Calculated properties

r²SCAN+rVV10 predicts that the band of the O-H stretch of weakly hydrogen-bonded OH bonded to Si (the lower in wavenumber of 2 such; one mode per cell) at the reacting site before the step O-H* + Hf(MeCp)2Me(OMe) → O-Hf(MeCp)2Me* + MeOH on OH-terminated α-cristobalite SiO$_{2}$(101) with 4.9 single Si-OH groups per nm² (in-plane cell area of 1.6 nm²) (remark: not checked against measurements) has an infrared intensity (per cell, field normal to the surface) of 17 km/mol.